Computed values

Q: What does PBEsol give for lutetium copper nitride (LuCu6N8) in Fm-3m, #225?
A: The bulk modulus is 149 GPa.

Q: What does PET-OMat-S (machine-learned potential) give for Cs2CaMn2Te4 in C2/m (remark: not the ground state)?
A: The bulk modulus is 18 GPa.

Q: What does r²SCAN give for ScPt6Zn in P4/mmm?
A: The bulk modulus is 226 GPa.

Q: What does PET-OMat-S (machine-learned potential) give for Au7Ge in Fm-3m?
A: The bulk modulus is 107 GPa.

Q: What does PBEsol give for RuSn2 in Fm-3m?
A: The bulk modulus is 118 GPa.

Task: estimate the r²SCAN result for Cs2La2SSe3 in P3m1.
Answer: bulk modulus 35 GPa

Q: What does PBEsol give for CdHgSe2 in P4/mmm (on the lattice of CdHgS2)?
A: The bulk modulus is 126 GPa.

Q: What does PBEsol give for the Ca-Co compound Ca8Co in Fm-3m, #225?
A: The bulk modulus is 19 GPa.

Task: estimate the PBEsol result for ordered In0.5Ga0.5Bi in Pmm2, #25.
Answer: bulk modulus 48 GPa

Task: estimate the PET-OMat-S (machine-learned potential) result for the Co-Zn-Al compound Co4ZnAl3 in P4/mmm, #123 (at the lattice parameters of Co4ZnGa3).
Answer: bulk modulus 153 GPa

Q: What does MACE-MPA-0 (machine-learned potential) give for Pt2Ni3Sn4 in P3m1?
A: The bulk modulus is 117 GPa.

Q: What does PBEsol give for the Cr-Pt compound Cr8Pt in I4/mmm, #139 (at the lattice parameters of V8Pt)?
A: The bulk modulus is 154 GPa.

Task: estimate the MACE-MPA-0 (machine-learned potential) result for SrCuO6I in P-31c.
Answer: bulk modulus 79 GPa

Task: estimate the MACE-MPA-0 (machine-learned potential) result for the Cr-Fe-Co compound Cr2Fe3Co2 in Cm, #8 (remark: doubtful: it relaxed to a cell whose proportions differ from the given one's by over 8%).
Answer: bulk modulus 178 GPa

Q: What does PBEsol give for the Ir-Cu-Al compound Ir4Cu3Al in I4/mmm, #139?
A: The bulk modulus is 262 GPa.

Task: estimate the PBEsol result for LaPt2Ni in P4/mmm.
Answer: bulk modulus 154 GPa

Task: estimate the r²SCAN result for the Cr-Pt-Ga compound CrPt2Ga in P4/mmm, #123.
Answer: bulk modulus 194 GPa

Task: estimate the PET-OMat-S (machine-learned potential) result for zirconium titanium silicide (Zr3Ti2Si3) in Cmcm, #63.
Answer: bulk modulus 127 GPa

Q: What does PET-MAD-S 1.6 (machine-learned potential) give for In7As3Sb4 in R3, #146?
A: The bulk modulus is 48 GPa.

Task: estimate the r²SCAN result for nickel manganese titanium oxide (NiMn2TiO6) in R3, #146.
Answer: bulk modulus 194 GPa

Task: estimate the rVV10 result for C6H4Br2O2Te in Pc.
Answer: bulk modulus 15 GPa

Task: estimate the r²SCAN+rVV10 result for 1T-WS2.
Answer: bulk modulus 52 GPa
In experiments on WS2 (P63/mmc), the bulk modulus is 61 GPa.

Q: What does PET-MAD-S 1.6+D3(BJ) (machine-learned potential) give for ordered Mg0.25Zn0.75Po in P-43m, #215?
A: The bulk modulus is 40 GPa.

Q: What does SevenNet-0 (machine-learned potential) give for CuZnAs in P63mc?
A: The bulk modulus is 67 GPa.

Task: estimate the PET-MAD-S 1.6 (machine-learned potential) result for TiSiC2 in Pmc21.
Answer: bulk modulus 148 GPa

Q: What does PBEsol give for bismuth selenide (Bi6Se5) in C2/m, #12?
A: The bulk modulus is 43 GPa.

Q: What does r²SCAN give for InBi in Fm-3m?
A: The bulk modulus is 48 GPa.

Q: What does r²SCAN give for tungsten cobalt silicide (WCo3Si5) in I-4m2, #119?
A: The bulk modulus is 207 GPa.

Q: What does r²SCAN give for zirconium hafnium silicide (ZrHfSi) in I4/mmm, #139 (at the lattice parameters of ZrTiSi)?
A: The bulk modulus is 184 GPa.

Q: What does GFN1-xTB (tight binding) give for ordered Sn0.5Si2.5N4 in Pm, #6?
A: The bulk modulus is 147 GPa.

Task: estimate the Stillinger-Weber (force field) result for CdZn4SeTe4 in Imm2, #44.
Answer: bulk modulus 54 GPa

Q: What does PBEsol give for the Ir-Zn compound Ir3Zn4 in R-3m, #166?
A: The bulk modulus is 184 GPa.